Calculated properties

Ru2CoNiAl4 (space group R-3m), neutral Al-on-Co antisite, 32-atom cell / SCAN / density of states within about 0.4 eV of the Fermi energy: 0.288 states/eV per atom
ZrPtGe (space group F-43m), (110) surface, 10.8 Å film / GGA-PBEsol / average nearest-neighbor distance: 2.588 angstrom / film thickness t from the outermost nuclear positions: 8.717 angstrom / separation of the closest pair of atoms: 2.515 angstrom